First-principles data

Calculations on a vacant Si site near the interface between a SiO₂ overlayer and Si₀.₇₅Ge₀.₂₅(001) constrained to the in-plane lattice of Si (d_int = 2.2 Å in Si₀.₇₅Ge₀.₂₅ (interface #1), 1NN shell: 1 Ge, 3 Si) with TASK (remark: one site in one model; shallow levels aren't counted; includes a wider rearrangement of the stack; the carrier is trapped on other atoms nearby; its rebonding leaves an atom further out short of a bond) yield an equilibrium trap charge state with the Fermi level at E_v of Si₀.₇₅Ge₀.₂₅ of 0.00 e and a stable charge state for the Fermi level at the Si₀.₇₅Ge₀.₂₅ conduction band minimum of -1 e.